Within r2SCAN, Pt₃CuB (C2/m) is found to have an ε1 at 633 nm of -8.6 and an imaginary part of the dielectric constant at a wavelength of 633 nm of 16.